{"compound": "CuSb2F12", "space_group": "P-1", "method": "r²SCAN+rVV10", "calculated min. direct gap [eV]": 1.23, "calculated E_gap with SO coupling [eV]": 1.22}
{"compound": "CsVS2", "space_group": "C2/c", "method": "r²SCAN+rVV10", "calculated min. direct gap [eV]": 0.56}